First-principles data

Formula	Symmetry	Case	Theory	Result	expt.
Pb3O4	P21/c	-	HSE06 with spin-orbit coupling	calculated band gap 2.94 eV	Pb3O4 (red lead, P42/mbc): band gap 2.14 eV
rhombohedral Ni3CoO4	R-3m, #166	-	r2SCAN+U	volume 9.3 Å³ per atom	-
hexagonal YHfRe3Os	P63mc, #186	(11-23) surface plane	r2SCAN meta-GGA	surface energy γ 2.80 J m-2	-
orthorhombic Gd3HfO5N	Cmc21, #36	(110) surface plane	r2SCAN meta-GGA	surface energy γ 1.11 J m-2	-
trigonal Pt7Ag9Ga2	P3m1, #156	-	r2SCAN meta-GGA	formation enthalpy -0.20 eV/atom	-
orthorhombic Mo3GaSi5	Fmm2, #42	(100) surface plane	r2SCAN meta-GGA	electron work function 4.05 eV	-
monoclinic Rb3Zr2I7	C2/c, #15	-	r2SCAN+rVV10	volume 39.9 Å³ per atom	-
orthorhombic AgPdO3	Cmmm, #65	-	r2SCANh	calculated band gap 0.00 eV	-
trigonal InGaS3	P3c1, #158	-	r2SCAN+rVV10	formation enthalpy -0.77 eV/atom	-
hexagonal indium(III) borate (InBO3)	P-62c, #190	-	r2SCAN meta-GGA	modulus of elasticity in shear 54 GPa; elastic modulus 142 GPa	-
monoclinic Ge2SiO6	C2/m, #12	(100) surface plane, against: GaAs	HSE06, as a correction to r2SCAN+rVV10	HSE06-calculated ionization energy (IE) 9.73 eV; HSE06 electron affinity 4.36 eV	-
cubic Ti4Os2O	Fd-3m, #227	(211) surface plane	r2SCAN meta-GGA	surface energy γ 2.39 J m-2	-
rhombohedral Rb3ScTeO6	R-3c, #167	-	HSE06 hybrid DFT	calculated minimum direct energy gap 4.32 eV	-
tetragonal zinc tin nitride (ZnSnN2)	P-4m2, #115	-	r2SCAN meta-GGA	mass density 6.55 g/cc; formation energy ΔEcp relative to the most competing phases 10 meV/atom; cohesive energy 3.66 eV/atom	-
rhombohedral TiTaIr3Pt3	R-3m, #166	-	DFT (PBEsol)	volume 14.7 Å³ per atom	-
monoclinic Rb4P2S6	P21/c, #14	-	HSE06 hybrid DFT	calculated band gap 4.05 eV	-
hexagonal ScMoN2	P63/mmc, #194	-	r2SCAN meta-GGA	net magnetic moment μ 0.00 μ_B/atom	-
Ta7Se2S	Cm	-	r2SCAN+rVV10	volume 18.1 Å³ per atom	-
orthorhombic CsCuTiSeS2	Cmc21, #36	-	r2SCAN+rVV10	volume 23.6 Å³ per atom	-
Tb3Au3Sb4	I-43d	-	r2SCAN meta-GGA	mass density 10.62 g/cc; formation energy ΔEcp relative to the most competing phases -48 meV/atom	-
Ba2Ti5O9	P4/mmm	-	r2SCAN meta-GGA	bulk modulus B 185 GPa	-
orthorhombic TiSi2P2SeS	Pnma, #62	(100) surface plane	r2SCAN meta-GGA	surface energy γ 0.03 J m-2	-
tetragonal PbY7N7	P4/mmm, #123	-	r2SCAN meta-GGA	formation enthalpy -1.76 eV/atom	-
orthorhombic Hf26Nb2Mo4C19N13	Pmmm, #47	-	r2SCAN meta-GGA	volume 11.8 Å³ per atom	-